[RPBE] Rh5AuBe4 (P4/mmm), (001) surface: adsorption energy of N by RPBE = -0.61 eV, adsorption energy of O by RPBE = 0.47 eV, adsorption energy of N less that of O by RPBE = -1.09 eV
[r2SCAN+rVV10] LiBiMgCl6 (R3) (remark: or more): electron mass in the heaviest direction = 50 mₑ
[HSE06 hybrid DFT] cubic Rb2HfI6: calculated least direct gap = 2.96 eV
[r2SCAN+rVV10] Ca4Bi2Te (Pbam): magnetic moment = 0.00 μB per atom